First-principles data

## 0.25 ML O(hcp)/Ru(0001)-(2×2), surface Ru atom (bonded to 9 Ru, and to O of the adsorbate; 1.2 Å below the adsorbate-free surface's top heavy atom; one of 2 alike) beside intact adsorbed Hf(OMe)4, coverage = 0.99/nm2
PBEsol ΔSCF on r²SCAN+rVV10 geometries results
remark: its lab check passed, but had no case like this
Ru 3d5/2 core-level binding energy relative to EF (calibrated against one experimental peak): 279.82 eV
Ru 3d5/2 binding energy shift relative to the substrate peak: -0.18 eV